Calculated properties

Q: What does r2SCAN give for Sn2AsTe (R-3m, #166)?
A: The lowest q = 0 optical phonon frequency ν_opt (minus sign if imaginary) is 19.74 1/cm.

Task: estimate the PBEsol result for Sr3ZnN2O (P4/mmm, #123).
Answer: incompressibility 79 GPa

Q: What does r2SCAN+D3(BJ) give for CsRb2TaPo4 (I-42m, #121) (remark: without LO-TO splitting)?
A: The highest-frequency Γ mode without LO–TO splitting is 179 1/cm.

Task: estimate the PBEsol result for CaMnRhP2 (I-4m2, #119) (+1% uniaxial strain along [100], other dimensions held) (remark: without LO-TO splitting).
Answer: highest-frequency Γ mode without LO–TO splitting 393 1/cm

Q: What does PBEsol give for ScGaAu2O6 (P2/m, #10) (remark: doubtful)?
A: The mean high-frequency relative permittivity is 6.928 and the polarization-averaged long-wavelength refractive index is 2.632.

Task: estimate the LAK result for W2InGaO8 (Imm2) (at 4.5 GPa).
Answer: density of states within about 0.4 eV of the Fermi energy 0.437 states/eV per atom

Task: estimate the PBEsol result for Lu2InBiO6 (R3).
Answer: CBM effective mass 0.92 m₀

Q: What does PBEsol give for Zr2AuZn (I4/mmm, #139)?
A: The lowest q = 0 optical phonon frequency ν_opt (minus sign if imaginary) is 97.61 1/cm, the phonon-induced electrical resistivity parallel to the basal plane at 300 K is 21.58 micro-ohm cm, the phonon-limited resistivity along the c axis at 300 K is 34.74 micro-ohm cm, the electron-phonon coupling strength λ is 0.765 and the electron mean free path at 300 K is 3.560 nm.

Measurements on As2Se5 (amorphous, glass) find a refractive index of 2.653 (at 5000 nm).
Task: estimate the PBEsol result for As2Se5 (diarsenic pentaselenide) (Fdd2, #43).
Answer: lowest q = 0 optical phonon frequency ν_opt (minus sign if imaginary) 10.55 1/cm, mean high-frequency relative permittivity 5.617 and polarization-averaged long-wavelength refractive index 2.370

Q: What does LAK give for TaTiSi4 (Amm2, #38)?
A: The density of states within about 0.2 eV of the Fermi energy is 0.412 states/eV per atom.

Q: What does GW (G0W0@r2SCAN) give for Ba3HfZr2O9 (P-3m1, #164) (+1.12% shear strain between [0001] and [11-20])?
A: The calculated band gap E_g is 4.9 eV.

Q: What does DD-r2SCANH+SOC give for BaAl2Se2Te2 (Cccm, #66) (+2% uniaxial strain along [100], other dimensions held)?
A: The calculated minimum direct band gap is 3.937 eV.

Task: estimate the PBEsol result for CuAg3Br4 (P-43m).
Answer: atomic volume 27 A^3/atom

Q: What does r2SCAN+D3(BJ) give for As2Se3 (diarsenic triselenide) (P-3m1, #164) (+2.4% biaxial strain in the (0001) plane, other dimensions held)?
A: The strain energy is 11.25 meV per atom and the average in-plane stress (tensile positive) is 3.066 GPa.

Task: estimate the PBEsol+DMFT result for Sr2InRh3O8 (R3m, #160).
Answer: largest long-lived d-shell local moment in the paramagnetic state 0.021 Bohr magnetons and highest instantaneous on-site magnetic moment of the d electrons 1.000 Bohr magnetons

Task: estimate the HSE06 result for Sc6Al2CN (Fm-3m) (-1.2% uniaxial strain along [111]).
Answer: calculated band gap E_g 0.0 eV

Q: What does r2SCAN-L give for Ti3Mo2 (R-3m, #166) (+1% biaxial strain in the (0001) plane)?
A: The density of states within about 0.2 eV of the Fermi energy is 1.288 states/eV per atom, the strain energy is 2.415 meV per atom and the average in-plane stress (tensile positive) is 2.846 GPa.

Task: estimate the SevenNet-0 (machine-learned potential) result for IrRhPt10 (I4/mmm, #139) (at 1.5 GPa).
Answer: atomic volume 15 A^3/atom

Task: estimate the PBEsol result for Hf3ZrCN3 (P3m1, #156).
Answer: atomic volume 12 A^3/atom

Task: estimate the PBEsol result for PbCd2SSe2 (P-3m1, #164).
Answer: shear modulus (VRH average) 27.94 GPa, modulus of elasticity (Hill average) 73.77 GPa, elastic stiffness constant C11 101.6 GPa, elastic stiffness constant C12 49.57 GPa, elastic stiffness constant C13 52.74 GPa and elastic stiffness constant C33 101.5 GPa

Task: estimate the PET-OMat-S (machine-learned potential) result for Co2Ni4Pt3 (C2/m, #12).
Answer: polycrystalline transverse sound velocity 2.693 km/s and θ_D from elastic constants 383.4 K

Q: What does rVV10 give for ScBrI2 (Cm, #8) (remark: doubtful)?
A: The CBM effective mass is 3.11 m₀.

Q: What does PBEsol give for LaPt2As2 (I4/mmm)?
A: The density of states within about 0.2 eV of the Fermi energy is 0.457 states/eV per atom, the shear modulus (VRH average) is 34.29 GPa, the modulus of elasticity (Hill average) is 94.96 GPa, the elastic stiffness constant C11 is 184.8 GPa, the elastic stiffness constant C12 is 112.5 GPa and the elastic stiffness constant C13 is 113.2 GPa.

Task: estimate the HSE06 result for MnFeAl2 (P4/mmm, #123) (+1% biaxial strain in the (100) plane) (remark: without LO-TO splitting).
Answer: highest-frequency Γ mode without LO–TO splitting 318 1/cm